First-principles data

When MgHgS2 (Pmc21) is calculated with r2SCAN, the elastic constant C11 is 84.0 GPa, the elastic constant C12 is 48.9 GPa, the elastic constant C13 is 43.0 GPa, the elastic constant C22 is 79.8 GPa, the elastic constant C23 is 41.9 GPa and the elastic constant C33 is 95.7 GPa.
We ran r2SCAN on O1 Zn2 Zr4 (C2/m) and found that its elastic constant C11 is 197 GPa, its elastic constant C12 is 105 GPa, its elastic constant C13 is 86.2 GPa, its elastic constant C22 is 214 GPa, its elastic constant C23 is 85.0 GPa and its elastic constant C33 is 216 GPa.
We ran r2SCAN on In1 Ir1 Ti1 (C2/m) (remark: elastically unstable) and found that its elastic constant C46 is 1.6 GPa.
We ran r²SCAN+rVV10 on SrIn2Se2S2 (Cccm) and found that its elastic constant C44 is 16.6 GPa, its elastic constant C55 is 18.9 GPa and its elastic constant C66 is 20.2 GPa.
We ran r2SCAN on B4 Pt4 Sr1 (I4/m) and found that its elastic constant C16 is 10.1 GPa.
When C12H12N2O3 (P-1) is calculated with r²SCAN+rVV10, the elastic constant C24 is 0.1 GPa, the elastic constant C25 is -0.9 GPa, the elastic constant C26 is -0.6 GPa, the elastic constant C34 is 2.0 GPa, the elastic constant C35 is -2.0 GPa and the elastic constant C36 is 1.3 GPa.
We ran r2SCAN on LaCuMgS3 (P21/m) and found that its elastic constant C46 is -2.7 GPa.
We ran r²SCAN+rVV10 on ordered Mg0.5Hg0.25Zn0.25Se (I-42m) and found that its elastic constant C11 is 70.1 GPa, its elastic constant C12 is 48.9 GPa, its elastic constant C13 is 47.6 GPa, its elastic constant C33 is 66.8 GPa, its elastic constant C44 is 25.9 GPa and its elastic constant C66 is 27.5 GPa.
We ran r²SCAN+rVV10 on C8H6ClF3N2O4 (P-1) and found that its elastic constant C11 is 22.3 GPa, its elastic constant C12 is 4.9 GPa, its elastic constant C13 is 9.4 GPa, its elastic constant C22 is 25.6 GPa, its elastic constant C23 is 14.8 GPa and its elastic constant C33 is 35.3 GPa.
When Cu1 In1 Y1 Zn1 (F-43m) is calculated with r2SCAN, the elastic constant C11 is 128 GPa, the elastic constant C12 is 64.1 GPa and the elastic constant C44 is 49.9 GPa.
When B10 Fe1 Y2 (Pbam) is calculated with r2SCAN, the elastic constant C44 is 80.4 GPa, the elastic constant C55 is 71.9 GPa and the elastic constant C66 is 223 GPa.
When Bi3ScS6 (R-3) is calculated with r²SCAN+rVV10, the elastic constant C15 is 1.4 GPa.